1. MgZn3S4 (space group P-43m): r2SCAN+rVV10 formation energy -1.13 eV atom⁻¹
2. Tl3BSe3 (space group P2_1/m), without spin polarization: r2SCAN+rVV10 formation energy -0.38 eV atom⁻¹
3. Hg2SnSiAs4 (space group I-4), (102) facet: r2SCAN+rVV10 E_surf 0.65 J/m^2
4. Ca2Ni12As7 (space group P-6), (10-10) surface, slab: large: r2SCAN Ead of H using r²SCAN -0.64 eV, E_ads of CH3 (r2SCAN) 0.36 eV, atomic hydrogen adsorption energy minus CH3 adsorption energy from the r²SCAN meta-GGA -1.00 eV
5. TmCoSi3 (space group Cmmm): r2SCAN formation energy -0.62 eV atom⁻¹
6. Zr2Se (space group Pnnm), (010) facet: r2SCAN+rVV10 workfunction 3.63 eV
7. Ag2CdSnSeS3 (space group Cm), (010) surface: r2SCAN+rVV10 (remark: perhaps lowered by a distortion) E_surf 0.57 J/m^2
8. MgMnGe (space group P4/nmm): r2SCAN formation energy -0.31 eV atom⁻¹
9. Mg2Al2Se5 (space group P-3m1): r2SCAN+rVV10 computed minimum vertical gap between the valence and conduction bands 1.82 eV
10. SrZn2As2 (space group P-3m1): HSE06 magnetization M 0.00 μB per atom
11. Y4HfN5 (space group I4/m): r2SCAN+rVV10 modulus of rigidity (G) 144 GPa, Young modulus 347 GPa
12. Hf3OsCu2 (space group P-3m1): r2SCAN ρ 13.98 g/cm³, decomposition energy (negative if stable) 15 meV atom⁻¹, E_coh 6.19 eV atom⁻¹, total density of states (TDOS) at EF 0.65 per eV per atom
13. β-TeO3, (21-31) facet: r2SCAN EA (semi-local DFT) 5.58 eV, semilocal IP 7.62 eV
14. WN2 (space group P6_422), (10-10) facet: r2SCAN (remark: may be polar) E_surf 1.92 J/m^2
15. Sr8CaHg7S16 (space group P-1): HSEsol formation energy -1.38 eV atom⁻¹
16. ZrTi2 (space group P6/mmm): r2SCAN B0 96 GPa
17. BaAg (space group Pnma), (001) facet: r2SCAN workfunction 2.30 eV
18. Li2CuSn (space group Fm-3m): r2SCAN formation energy -0.16 eV atom⁻¹
19. LaMg6Ga2 (space group P4/mmm), (111) surface: r2SCAN E_surf 0.93 J/m^2
20. BaAs2S4 (space group P2_1/c): r2SCAN+rVV10 magnetization M 0.00 μB per atom
21. In2Te (space group P-3m1): r2SCAN+rVV10, harmonic lowest zone-centre optical mode frequency calculated with r2SCAN (negative if imaginary) 73 cm^-1, highest q = 0 phonon frequency from the analytic part of the r2SCAN dynamical matrix 116 cm^-1, r2SCAN minimum phonon frequency ω_min over cell-doubling modes (< 0 if imaginary) 26 cm^-1, wavenumber of the largest imaginary mode at the r²SCAN level (written as negative, 0 if absent) 0 cm^-1, highest frequency in the r²SCAN phonon dispersion 121 cm^-1, mean phonon wavenumber at the r²SCAN level 77 cm^-1
22. CaCu5-type LaNi5 (space group P6/mmm), (10-10) facet, slab: large: RPBE E_ads(H) from RPBE -0.71 eV, E_ads(S) from RPBE -2.62 eV, RPBE adsorption energy difference E_ads(H) − E_ads(S) 1.91 eV
23. Ba3Mn2IrO9 (space group R-3m): r2SCAN largest atom-resolved magnetic moment 2.47 Bohr magnetons, saturation magnetization 0.00 T
24. Cu6MgO8 (space group Fm-3m): r2SCAN modulus of rigidity (G) 40 GPa, Young modulus 109 GPa